rhombohedral PbSiC2 (space group R3m, #160) was studied in PET-MAD-S 1.6 (machine-learned potential), where its formation energy equals 0.83 eV/atom.
Within PW91, HfZr2TiO8 (space group I-42m) (remark: doubtful: it includes the strain energy of another functional's geometry) is found to have a formation energy of -3.36 eV/atom.
cubic K3GaCl6 (space group Fm-3m, #225) was studied in PBE+D4 (remark: doubtful: it includes the strain energy of another functional's geometry), where its formation energy equals -1.67 eV/atom.
Within LDA, a nanosheet of triclinic MnReS4 (space group P-1, #2) (1-layer) is found to have a formation energy of -0.77 eV/atom.
orthorhombic Pb2Sn2SeS3 (space group Fmm2, #42) was studied in LDA, where its formation energy equals -0.54 eV/atom.
trigonal W2Ta (space group P-3m1, #164) was studied in PBEsol (remark: doubtful: it includes the strain energy of another functional's geometry), where its formation energy equals -0.08 eV/atom.
triclinic manganese disulphide (space group P-1, #2) was studied in PBE+D3(BJ), where its formation energy equals -0.69 eV/atom. When MnS2 (Pa-3) is measured, the formation enthalpy is -225.71 kJ/mol (298 K).
Within MACE-MPA-0 (machine-learned potential), monoclinic lutetium orthoniobate (space group P2_1, #4) is found to have a formation energy of -3.24 eV/atom.
Within PBEsol, trigonal Pb2SnSe3 (space group P-3m1, #164) is found to have a formation energy of -0.51 eV/atom.
Within PBEsol, monoclinic BaSrCa2F8 (space group P2/m, #10) is found to have a formation energy of -3.91 eV/atom.
Ta8C5 (space group R-3m) was studied in MACE-MPA-0 (machine-learned potential), where its formation energy equals -0.61 eV/atom.
orthorhombic digallium trisulfide (space group Imm2, #44) was studied in PBE (remark: doubtful: it includes the strain energy of another functional's geometry), where its formation energy equals -0.63 eV/atom. In experiments on Ga2S3 (Cc), the formation enthalpy is -122.8 kcal/mol (298 K).
InPbTe2 (space group R-3m) was studied in PBE, where its formation energy equals -0.32 eV/atom.
Within PET-OMAD-S (machine-learned potential), hexagonal InAl3 (space group P6_3/mmc, #194) is found to have a formation energy of 0.15 eV/atom.
tetragonal CaNi2Si2 (space group I4/mmm, #139) was studied in LDA (remark: doubtful: it includes the strain energy of another functional's geometry), where its formation energy equals -0.63 eV/atom.
A sheet of TaTiS2Se2 (space group C2/m) (1 layer) was studied in PBE+D3(BJ), where its formation energy equals -1.03 eV/atom.
tetragonal RuNiAl3 (space group I4mm, #107) was studied in PET-OMat-S (machine-learned potential), where its formation energy equals -0.62 eV/atom.
Within PBE+D3(BJ), orthorhombic InGaAl2As2Sb2 (space group Fmm2, #42) is found to have a formation energy of -0.18 eV/atom.
Within LDA, ZrOS (space group P213) is found to have a formation energy of -2.84 eV/atom.
SiGe5N8 (space group R-3m) was studied in PBEsol, where its formation energy equals -0.29 eV/atom.
Within PBEsol, trigonal Ni2AuInBi (space group P3m1, #156) is found to have a formation energy of -0.08 eV/atom.
HSnPO3 (space group Cc) was studied in MACE-MPA-0 (machine-learned potential) (remark: doubtful: it includes the strain energy of another functional's geometry), where its formation energy equals -1.64 eV/atom.
Within PBE, 211 MAX phase Nb2AlC is found to have a formation energy of -0.58 eV/atom.
Within PBE+D3(BJ), TiSn2Se6 (space group C2/m) is found to have a formation energy of -0.56 eV/atom.